First-principles data

Bi3AsTe2 in No. 15 by r2SCAN+rVV10 → electrons per atom (filled shells, Bi 6s) 1.9, band centre from the Fermi level (filled shells, Bi 6s) -11.19 eV, electrons per atom (filled shells, Bi 6p) 2.8, band centre from the Fermi level (filled shells, Bi 6p) -3.44 eV, electrons per atom (filled shells, As 4s) 1.8, band centre from the Fermi level (filled shells, As 4s) -10.75 eV